We ran PET-MAD-S 1.6 (machine-learned potential) on ZrTaB2 (space group R-3m) and found that its enthalpy of formation is -0.55 eV/atom.
We ran PBE on a substitutional copper impurity at the silicon site (Cu_{Si}) (site 1 of 5) in Ni2Co2Si7Ge (space group Fmm2) (1 out of 14) and found that its lattice parameter along the a axis is 7.657 Å, its lattice parameter b is 7.673 Å, its c lattice constant is 10.90 Å, its ⟨d_NN⟩ (dopant site, 4-fold coordination) is 2.449 Å and its relative change in volume per atom is 0.100 %.
When the (100) InNi2La2 surface (space group P4/mbm) (film thickness 15.0 Å) is calculated with PBEsol, the mean nearest-neighbour distance is 2.698 Å, the geometric slab thickness excluding atomic radii is 13.85 Å and the minimum interatomic distance is 2.439 Å.
We ran PBE on the (11-20) TiWC2 surface (space group R-3m) (film thickness 6.1 Å) (remark: doubtful: it includes the strain energy of another functional's geometry) and found that its specific surface energy is 3.03 J/m2.
We ran PBE on HfBa2S4 (space group I4/mmm) and found that its calculated largest gap near E_F is 0.866 eV and its calculated electronic gap between occupied and empty levels is 0.866 eV.
When a 2D sheet of GaIn5Se6 (space group Cm) (number of layers: 2) is calculated with HSE06@PBE, the calculated bandgap energy is 1.66 eV.
We ran PBEsol on Al4PSbAs2 (space group Pm) and found that its orientationally averaged effective hole mass (harmonic average) is 0.355 m_e, its Hill shear modulus is 37.47 GPa, its VRH Young's modulus is 95.31 GPa, its highest phonon frequency at q = 0 for the cell used in the calculation is 399.6 cm⁻¹, its excess enthalpy over a mechanical mixture of Pmm2 Al4PAs3 and Pmm2 Al4PSb3 is 16.37 meV atom⁻¹ and its Poisson's ratio from the Hill-averaged bulk and shear moduli is 0.272.
When a neutral Ga vacancy in InAl2GaO6 (space group R3) (40-atom cell, from the pure elements) is calculated with r²SCAN, the formation energy E_f is 9.70 eV.